Ga3AlN2P2(010) [Cm], film 8.8 angstroms in thickness
functional: DFT-LDA
EA: 4.2 eV